We ran r²SCAN+rVV10 on a top Zn atom (originally bonded to 4 F and 1 O) carrying 1 acnac (the surface has 1 F fewer; acnac = 4-iminopent-2-en-2-olate) on fluorinated wurtzite ZnO (10-10) surface with an F coverage of 11.9 nm⁻² (cell area 1.34 nm²) (remark: the surface is metastable, as it has a lower form) and found that its net Bader charge on the Zn atom is 1.35 e, its total net charge on the ligands (Bader) is -0.39 e, its displacement of the Zn atom away from the surface is 0.39 Å, its minimum bond length of the Zn atom to the surface is 1.97 Å and its CN of Zn to the surface (remaining bonds, excluding ligands) is 2.
When a top Zn atom (originally bonded to 5 F) carrying 2 acac (the surface has 2 F fewer) on (110) ZnF2 (cell area 1.65 nm²) is calculated with r²SCAN+rVV10 (remark: a state may be metastable; crowded by its periodic images), the net Bader charge on the Zn atom is 1.49 e, the total net charge on the ligands (Bader) is -1.30 e, the displacement of the Zn atom away from the surface is 0.29 Å, the minimum bond length of the Zn atom to the surface is 2.01 Å and the CN of Zn to the surface (remaining bonds, excluding ligands) is 4.